Simulation summary

Q: What does DFT-r2SCAN give for As substituting for Si (8-fold site) in Hf5Si4 (P63/mcm) (12.5% As)?
A: The density of states within about 0.4 eV of the Fermi energy is 0.362 states/eV per atom.

Q: What does DFT-PBEsol give for neutral V_In in SnInNi6 (P4/mmm) (32-atom host supercell)?
A: The density of states within about 0.4 eV of the Fermi energy is 1.158 states/eV per atom, the spin polarization ratio near the Fermi energy is -27.26 % and the maximum local spin moment is 0.360 μ_B.

Task: estimate the DFT (LDA) result for Cu2Y2Se (P-6m2).
Answer: density of states within about 0.4 eV of the Fermi energy 0.614 states/eV per atom

Task: estimate the DFT-HSE06 result for a neutral vanadium antisite on the Si site in V6SiC3 (P2_1/m) (40-atom host supercell).
Answer: density of states within about 0.4 eV of the Fermi energy 0.404 states/eV per atom

Q: What does DFT-PBEsol give for La2Zr2BiSb (Fmm2)?
A: The density of states within about 0.4 eV of the Fermi energy is 1.132 states/eV per atom, the G_H is 31.90 GPa, the Young's modulus (Voigt–Reuss–Hill average) is 83.84 GPa, the elastic tensor component C11 is 102.8 GPa, the elastic tensor component C12 is 66.11 GPa and the elastic tensor component C13 is 53.03 GPa.

Task: estimate the r2SCAN+SOC result for SnIn3Pd12 (P4/mmm).
Answer: density of states within about 0.4 eV of the Fermi energy 0.668 states/eV per atom

Q: What does DFT-PBEsol give for Pt_Rh in Ni9Co2Rh (P4/mmm) (site fraction 1/4)?
A: The density of states within about 0.4 eV of the Fermi energy is 1.421 states/eV per atom, the spin polarization ratio near the Fermi energy is -60.45 %, the total magnetic moment per cell is 39.63 μ_B and the maximum local spin moment is 1.790 μ_B.

Task: estimate the HSEsol result for Sn_Ga (8-fold site) in Ga3PdPt4La2 (C222) (site fraction 1/9).
Answer: density of states within about 0.4 eV of the Fermi energy 0.370 states/eV per atom

Q: What does r2SCAN+D3(BJ) give for tetragonal AlPt3 (P4/mbm)?
A: The density of states within about 0.4 eV of the Fermi energy is 0.507 states/eV per atom.

Q: What does DFT-r2SCAN give for Ir substituting for In (6-fold site) in Pt2In3 (P-3m1) (1 in 18)?
A: The density of states within about 0.4 eV of the Fermi energy is 0.324 states/eV per atom.

Q: What does DFT-HSE06 give for Cu2Ru6Ti7Ta (Pmmm) (intermediate pair)?
A: The density of states within about 0.4 eV of the Fermi energy is 0.359 states/eV per atom.

Task: estimate the DFT-r2SCAN result for SrAlGa5 (P4mm).
Answer: density of states within about 0.4 eV of the Fermi energy 0.282 states/eV per atom

Task: estimate the DFT-PBEsol result for Cr3WB4 (Pc).
Answer: density of states within about 0.4 eV of the Fermi energy 0.577 states/eV per atom and ΔH_mix relative to CrB (I41/amd) and WB (I41/amd) 19.31 meV atom⁻¹

Task: estimate the rVV10 result for ZrV2Ga4 (I4/mmm).
Answer: density of states within about 0.4 eV of the Fermi energy 0.498 states/eV per atom

Task: estimate the TASK result for neutral O_i in Al2CuAu4Mg (R-3m) (32-atom host supercell).
Answer: density of states within about 0.4 eV of the Fermi energy 0.239 states/eV per atom

Task: estimate the HISS result for a neutral P interstitial in BaPdP (P213) (24-atom cell).
Answer: density of states within about 0.4 eV of the Fermi energy 0.314 states/eV per atom

Task: estimate the DFT-r2SCAN result for Co_Ni in Ni2PdSc3 (P4/mmm) (site fraction 1/8).
Answer: density of states within about 0.4 eV of the Fermi energy 0.646 states/eV per atom

Q: What does DFT-PBEsol give for Zr_Pd in 1T-palladium ditelluride (site fraction 1/9)?
A: The density of states within about 0.4 eV of the Fermi energy is 0.475 states/eV per atom.

Task: estimate the optB88-vdW result for Te_Se (site 8 of 8) in MoW2TaSe8 (Cm) (6.25% Te doping) (remark: doubtful: the cells may differ in a second way, such as a distortion that only some of them made, so their differences needn't come from the stated change).
Answer: density of states within about 0.4 eV of the Fermi energy 0.246 states/eV per atom

Task: estimate the DFT-r2SCAN result for Sn_Ga (site 2 of 3) in AlGa4Au3Ca2 (C222) (site fraction 1/12).
Answer: density of states within about 0.4 eV of the Fermi energy 0.373 states/eV per atom

Q: What does DFT-r2SCAN give for neutral V_As in Cu6CaAs2 (P4/mmm) (36-atom host supercell)?
A: The density of states within about 0.4 eV of the Fermi energy is 0.294 states/eV per atom.

Q: What does v2-sregTM give for Pd_In in D019 InTi3 (P6_3/mmc) (site fraction 1/6)?
A: The density of states within about 0.4 eV of the Fermi energy is 1.318 states/eV per atom.

Q: What does DFT-PBEsol give for N_O (next to 2 Ti and 1 V) in VTi2WO8 (Cmmm) (site fraction 1/16) (remark: not the ground state)?
A: The density of states within about 0.4 eV of the Fermi energy is 0.442 states/eV per atom, the spin polarization ratio near the Fermi energy is 47.85 %, the total magnetic moment per cell is 4.659 μ_B and the maximum local spin moment is 1.477 μ_B.

Q: What does DFT-PBEsol give for Nb6CS7 (P1) (close pair)?
A: The density of states within about 0.4 eV of the Fermi energy is 0.400 states/eV per atom.